Formula  Symmetry  System  Method  Remark  Result
monoclinic HfO2  P21/c  Al on Hf's site next to interstitial F, charge -1, spin 1/2, about C1 symmetry, nucleus: O with 1 O at 2.07 Å and 3 Hf at 2.08 to 2.16 Å, 2.07 Å from the atom with the most spin  r2SCAN on HSE06 geometries  this charge is never the stable one; in a test radical the isotropic part was over 25% off the all-electron value  isotropic part of the ¹⁷O hyperfine tensor -68.2 MHz; electron–nuclear dipolar coupling constant T for ¹⁷O (A∥ = A<sub>iso</sub> + 2T) -59.9 MHz
α-alumina  -  complex of a F dopant on an O site and a H interstitial defect (F<sub>O</sub>–H<sub>i</sub>), charge +1, spin 1/2, about C1 symmetry, nucleus: O with 4 Al at 1.86 to 1.98 Å and 1 H at 2.05 Å, 2.05 Å from the atom with the most spin  HSE  this charge is never the stable one  isotropic part of the ¹⁷O hyperfine tensor -28.7 MHz; electron–nuclear dipolar coupling constant T for ¹⁷O (A∥ = A<sub>iso</sub> + 2T) -7.67 MHz; oxygen-17 quadrupole coupling constant (QCC) 2.22 MHz; nuclear quadrupole coupling asymmetry η 0.54; Voronoi spin population of the atom 0.041 electrons; site-projected net spin of s character (PAW sphere) 0.003 electrons